Calculated properties

[GGA-PBE] cesium silver gallium chloride Cs₂AgGaCl₆ (space group P3̄m1, #164), +2.4% uniaxial strain along [0001] (remark: without LO-TO splitting): top optical phonon = 253 cm-1